Computed values

compound & symmetry & case & method & remark & result & observed \\
\hline
NbSSe & - & freestanding sheet, in the MoSSe lattice & MACE-MPA-0 (machine-learned potential) & - & minimum optical phonon frequency ω_min at the Γ point (imaginary modes negative) 157.3 cm^-1 & - \\
TiO2 & P3_221 & +0.8% (0001) biaxial strain & DFT-PBE & - & lattice parameter a 5.802 angstrom; c 6.257 angstrom; mass density 2.181 g/cc; average nearest-neighbor distance 1.824 angstrom; minimum first-shell distance around Ti 1.824 angstrom; distance from Ti to its farthest first-shell neighbor 1.824 angstrom & unstrained TiO2 (rutile, P42/mnm): density = 4.17 g/cm³ \\
zincblende ZnS & - & -0.5% (111) biaxial strain & HSE06@PBE & - & calculated band gap Eg 3.4 eV & unstrained ZnS (β, F-43m): band gap = 3.54 eV (300 K) \\
NaFeAs & P4/nmm & -1.2% biaxial strain in the (001) plane & DFT-PBEsol & - & calculated band gap Eg 0.0 eV & - \\
GeBiSbTe4 & - & freestanding sheet & DFT-HSE06 & doubtful & E_vac − E_CBM 4.2 eV & - \\
PtTe2 & P-3m1 & - & DFT (LDA) & - & minimum optical phonon frequency ω_min at the Γ point (imaginary modes negative) 104.8 cm^-1 & - \\
CsHgMoS4 & F-43m & - & DFT-r2SCAN & - & mass density 2.723 g/cc; average nearest-neighbor distance 2.600 angstrom; lattice parameter a 11.08 angstrom; ⟨dNN⟩ (Hg site, 4-fold coordination) 2.606 angstrom & - \\
BaSrHfTiO6 & F-43m & - & DFT-PBEsol & - & minimum optical phonon frequency ω_min at the Γ point (imaginary modes negative) -67.90 cm^-1 & - \\
Li2TaVO6 & R-3 & - & DFT-PBEsol & - & electron effective mass 0.60 m_0 & - \\
PbSnCl4 & R-3m & -1.2% (11-20) biaxial strain & DFT-PBE & - & energy relative to the unstrained structure 1.250 meV atom⁻¹; mean in-plane stress (negative in compression) -0.585 GPa & - \\
Bi3SbTe6 & - & freestanding sheet & DFT-PBE & doubtful: it includes the strain energy of another functional's geometry & ΔEf -0.2 eV atom⁻¹ & - \\
wurtzite MgSe & P6_3mc & +3.6% [0001]/[11-20] shear strain & DFT-PBEsol & - & static relative permittivity 7 & - \\
Ga3AlP4 & Amm2 & - & DFT-PBE & - & harmonic mean of the directional hole effective masses 0.231 m_0 & - \\
Sb4O4SeTe & C2/m & - & MACE-MPA-0 (machine-learned potential) & without LO-TO splitting & top zone-centre optical mode 423 cm^-1 & - \\
Cr2SeO6 & P4_2/mnm & - & PBE+U & - & lattice parameter a 4.539 angstrom; c 8.877 angstrom & - \\
InGa2Sb3 & Imm2 & +2% biaxial strain in the (001) plane & PET-MAD-S 1.6 (machine-learned potential) & - & volume 31 A^3/atom & - \\